Co3O4 (Fd-3m) | r²SCAN+U | ρ 6.05 g cm⁻³ [measured: density = 6.11 g/cm³ (spinel, X-ray density)]
ZnSiSb2 (I-42d) | r²SCAN+rVV10 | ρ 5.16 g cm⁻³ | signed distance to the hull of all other phases (positive above) 40 meV atom⁻¹ | E_coh per atom 3.02 eV/atom
Au2 Sr3 (R-3, rhombohedral) | r²SCAN+rVV10 | ρ 6.70 g cm⁻³ | signed distance to the hull of all other phases (positive above) -9 meV atom⁻¹ | E_coh per atom 3.35 eV/atom | electronic density of states at the Fermi level N(E_F) 0.54 per eV per atom
As8 Fe1 Ga31 Sb24 (Cm, monoclinic) | r²SCAN+rVV10 | ρ 5.55 g cm⁻³ | signed distance to the hull of all other phases (positive above) 35 meV atom⁻¹ | E_coh per atom 3.20 eV/atom | electronic density of states at the Fermi level N(E_F) 0.00 per eV per atom
Br1 Gd1 Si1 (P-3m1, trigonal) | r²SCAN+rVV10 | ρ 5.89 g cm⁻³ | signed distance to the hull of all other phases (positive above) -9 meV atom⁻¹ | E_coh per atom 4.90 eV/atom | electronic density of states at the Fermi level N(E_F) 0.23 per eV per atom
Ti2Se (P4/nmm), no spin | r²SCAN+rVV10 | ρ 5.35 g cm⁻³ | E_coh per atom 5.04 eV/atom | electronic density of states at the Fermi level N(E_F) 0.631 per eV per atom
O32 Sn7 Ta1 W8 (P1, triclinic) | r2SCAN | ρ 7.71 g cm⁻³ | signed distance to the hull of all other phases (positive above) 65 meV atom⁻¹ | E_coh per atom 5.91 eV/atom | electronic density of states at the Fermi level N(E_F) 0.12 per eV per atom
Ta2 Ti1 W8 (C2/m, monoclinic) | r2SCAN | ρ 17.54 g cm⁻³ | signed distance to the hull of all other phases (positive above) 32 meV atom⁻¹ | E_coh per atom 7.74 eV/atom | electronic density of states at the Fermi level N(E_F) 0.49 per eV per atom
Cr1 F10 Sb1 (P2_1/c, monoclinic) | r²SCAN+U | ρ 3.60 g cm⁻³ | signed distance to the hull of all other phases (positive above) -19 meV atom⁻¹
Sc2GeO2 (I4/mmm) | r2SCAN | ρ 4.08 g cm⁻³ | signed distance to the hull of all other phases (positive above) 249 meV atom⁻¹ | E_coh per atom 6.08 eV/atom | electronic density of states at the Fermi level N(E_F) 0.24 per eV per atom
Hf4 N5 (I4/m, tetragonal) | r²SCAN+rVV10 | ρ 11.62 g cm⁻³ | E_coh per atom 7.56 eV/atom | electronic density of states at the Fermi level N(E_F) 0.16 per eV per atom
KBiTe2 (R-3m) | PBEsol | ρ 5.80 g cm⁻³ | signed distance to the hull of all other phases (positive above) -63 meV atom⁻¹
Mn1 Rh2 Sc1 (P4/mmm, tetragonal) | r2SCAN | ρ 8.36 g cm⁻³ | signed distance to the hull of all other phases (positive above) -12 meV atom⁻¹ | E_coh per atom 5.33 eV/atom | electronic density of states at the Fermi level N(E_F) 0.39 per eV per atom
Bi2 Mg6 N1 P1 (Fm-3m, cubic) | r2SCAN | ρ 5.07 g cm⁻³ | signed distance to the hull of all other phases (positive above) 35 meV atom⁻¹ | E_coh per atom 2.87 eV/atom
B6 Nb4 Ta1 (Cmmm, orthorhombic) | r2SCAN | ρ 8.66 g cm⁻³ | signed distance to the hull of all other phases (positive above) 14 meV atom⁻¹ | E_coh per atom 7.27 eV/atom | electronic density of states at the Fermi level N(E_F) 0.26 per eV per atom
As1 Sc5 Te5 (C2/m, monoclinic) | r²SCAN+rVV10 | ρ 5.44 g cm⁻³ | signed distance to the hull of all other phases (positive above) 44 meV atom⁻¹ | E_coh per atom 4.78 eV/atom | electronic density of states at the Fermi level N(E_F) 0.43 per eV per atom